Simulation summary

InGaZnO4 in the amorphous phase, In atom (bonded to 5 O; to 6 O without the defect; 2.32 Å from the defect) at an O vacancy (charge +2; the missing O was bonded to 3 In and 1 Ga; nearest metals Ga at 2.2 Å, In at 2.2 Å, In at 2.3 Å, In at 2.6 Å and Ga at 3.4 Å)
functional: LAK on r²SCAN geometries
remark: such values missed their lab check, which had only other elements; a learned potential made the glass
QCC C_Q for In-115: -193 MHz